Relaxed structures from a DFT study of the gas-phase oxidative addition Ru(dmbd)(CO)2 + SiH2Cl2 → Ru(SiH2Cl)(dmbd)Cl(CO)2; dmbd: 2,3-dimethylbutadiene

They can include metastable forms and fragments. Learned potentials proposed many of the starting structures.

A free molecule (8 C, 2 Cl, 12 H, 2 O, 1 Ru and 1 Si atoms, singlet), relaxed in ωB97X-D3(BJ):
26
pbc="F F F"
Ru 0.019 -0.957 -0.026
C -1.97 0.128 0.855
H -2.515 -0.042 -0.075
H -2.431 -0.228 1.78
C -0.863 0.947 0.922
C -0.308 1.438 2.236
H 0.785 1.545 2.222
H -0.588 0.771 3.063
H -0.731 2.436 2.442
C -0.189 1.275 -0.363
C 1.176 1.061 -0.471
H 1.649 1.184 -1.449
H 1.852 1.058 0.384
C -0.983 1.796 -1.531
H -0.491 1.562 -2.483
H -1.038 2.892 -1.418
H -2.004 1.4 -1.566
C 1.179 -1.08 1.437
O 1.896 -1.192 2.32
C -0.543 -2.738 0.275
O -0.888 -3.811 0.427
Cl -1.174 -1.243 -2.108
Si 1.581 -1.883 -1.525
H 1.279 -3.264 -1.964
H 1.803 -1.025 -2.71
Cl 3.497 -2.031 -0.676
